First-principles data

RhPtCo3Al10 (space group No. 6), neutral Co-site vacancy (V_Co) (next to 8 Al, 1 Co and 1 Rh), 30-atom cell, from the pure elements
functional: MACE-MPA-0 (machine-learned potential)
E_form: 1.72 eV

Mg2HfSiO6 (space group R3), neutral Mg-on-Si antisite, 40-atom cell, from the pure elements
functional: SevenNet-0 (machine-learned potential)
E_form: 4.04 eV

C15 HfZn2 (space group No. 227), neutral interstitial O atom (O_i), 24-atom cell, Zn-rich
functional: r2SCAN
remark: doubtful
E_form: -3.32 eV

Hf3TaSi8 (space group C222), neutral Ta-on-Hf antisite (next to 4 Hf and 10 Si), 24-atom cell, from the pure elements
functional: MACE-MPA-0 (machine-learned potential)
E_form: 0.12 eV

Mo3ReTe8 (space group No. 25), neutral Te-site vacancy (V_Te) (site 4 of 4), 24-atom cell, from the pure elements
functional: r²SCAN+rVV10
E_form: 2.98 eV

CuBiOTe (space group P4/nmm), neutral Te vacancy, 32-atom cell, from the pure elements
functional: PW91
remark: doubtful: it includes the strain energy of another functional's geometry
E_form: 1.66 eV

YInN2 (space group R-3m), neutral Y vacancy, 28-atom cell, from the pure elements
functional: MACE-MPA-0 (machine-learned potential)
E_form: 5.12 eV

ZrTiS4 (space group No. 11), neutral Zr-site vacancy (V_Zr), 24-atom cell, from the pure elements
functional: LDA
remark: doubtful: it includes the strain energy of another functional's geometry
E_form: 6.69 eV

SnGe4SeTe4 (space group No. 8), neutral Te-site vacancy (V_Te) (site 1 of 4), 30-atom cell, from the pure elements
functional: rev-vdW-DF2
E_form: 2.51 eV

Nb4Co4Sn3Pb (space group No. 215), neutral Nb-site vacancy (V_Nb) (site 1 of 2), 24-atom cell, from the pure elements
functional: PBE+rVV10L
remark: doubtful: it includes the strain energy of another functional's geometry
E_form: 3.97 eV

BaS2 (space group No. 15), neutral Ba-site vacancy (V_Ba), 24-atom cell, S-rich
functional: MACE-MPA-0+D3(BJ) (machine-learned potential)
E_form: 1.42 eV

GeSi5N8 (space group No. 6), neutral interstitial Kr atom (Kr_i), 28-atom cell, from the pure elements
functional: r2SCAN
E_form: 4.96 eV

LaSc2BiO6 (space group R3), neutral O vacancy (3-fold site), 30-atom cell, from the pure elements
functional: SevenNet-l3i5+D3(BJ) (machine-learned potential)
E_form: 5.53 eV

Ta2Nb3N5 (space group P-6m2), neutral Nb vacancy (site 1 of 2), 40-atom cell, from the pure elements
functional: PET-MAD-S 1.6 (machine-learned potential)
E_form: 2.62 eV

HfZr5N6 (space group No. 12), neutral N interstitial (N_i), 24-atom cell, from the pure elements
functional: PET-OMat-S (machine-learned potential)
E_form: 2.96 eV

galena (PbS), neutral Pb-site vacancy (V_Pb), 32-atom cell, Pb-rich
functional: LDA
remark: doubtful: it includes the strain energy of another functional's geometry
E_form: 2.74 eV

Hf3TiO8 (space group I-42m), neutral Hf vacancy (8-fold site), 24-atom cell, from the pure elements
functional: SevenNet-0 (machine-learned potential)
E_form: 16.03 eV

rutile SnO2 (space group No. 136), neutral O-site vacancy (V_O), 24-atom cell, Sn-rich
functional: PBEsol
E_form: 1.48 eV

HgZnO2 (space group No. 160), neutral interstitial Cu atom (Cu_i), 28-atom cell, from the pure elements
functional: PBE+D3
remark: doubtful: it includes the strain energy of another functional's geometry
E_form: 0.94 eV

AlBN2 (space group P-4m2), neutral N vacancy, 32-atom cell, from the pure elements
functional: PBE
E_form: 3.95 eV

Ti2SiGe (space group No. 47), neutral interstitial H atom (H_i), 32-atom cell, from the pure elements
functional: MACE-MPA-0 (machine-learned potential)
E_form: 0.59 eV

MgZn2-type W2Ni3Si, neutral W-site vacancy (V_W), 36-atom cell, from the pure elements
functional: PBE
E_form: 2.83 eV

Cd2Sn3O8 (space group No. 12), neutral antisite Sn on the Cd sublattice (Sn_Cd), 26-atom cell, from the pure elements
functional: LDA
remark: doubtful: it includes the strain energy of another functional's geometry
E_form: 0.00 eV

TaSiC2 (space group No. 186), neutral interstitial Li atom (Li_i), 32-atom cell, from the pure elements
functional: PBE
E_form: 0.47 eV

MnB2 (space group P6/mmm), neutral Mn vacancy, 24-atom cell, B-rich
functional: PBEsol
E_form: 0.49 eV

MgCdSn2O6 (space group No. 146), neutral Cd-site vacancy (V_Cd), 40-atom cell, from the pure elements
functional: PBEsol
E_form: 5.71 eV

rhombohedral BiFeO3 (space group No. 161), neutral Bi-site vacancy (V_Bi), 30-atom cell, from the pure elements
functional: RPBE
remark: doubtful: it includes the strain energy of another functional's geometry
E_form: 3.60 eV

Si-I, neutral vacancy (V_Si), 54-atom cell, from the pure elements
functional: LDA
remark: doubtful: it includes the strain energy of another functional's geometry
E_form: 3.28 eV
measured: Si (Fd-3m): vacancy formation energy = 3.95 eV (single crystal, from unified metal diffusion and crystal growth defect data)

HfZrSi2O8 (space group I-4m2), neutral O interstitial, 36-atom cell, from the pure elements
functional: MACE-MPA-0 (machine-learned potential)
E_form: 2.51 eV

InFeO3 (space group No. 194), neutral antisite Fe on the In sublattice (Fe_In), 30-atom cell, from the pure elements
functional: LDA
E_form: 1.05 eV

Al2Rh (space group No. 123), neutral Rh-site vacancy (V_Rh), 24-atom cell, Al-rich
functional: MACE-MPA-0 (machine-learned potential)
E_form: 0.67 eV

2H-TaSe2 (space group P63/mmc), neutral Ta vacancy, 24-atom cell, Ta-rich
functional: SevenNet-l3i5 (machine-learned potential)
remark: doubtful: it includes the strain energy of another functional's geometry
E_form: 3.35 eV